DFT results

At the r2SCAN level, CmMnAsO (No. 129) shows a calculated Eg (with SOC) of 0.74 eV.
According to r2SCAN, Ni5Pt6 (P1) has an electronic density of states N(EF) with SO coupling of 0.87 per eV per atom and an atomization energy per atom with SOC of 4.96 eV per atom.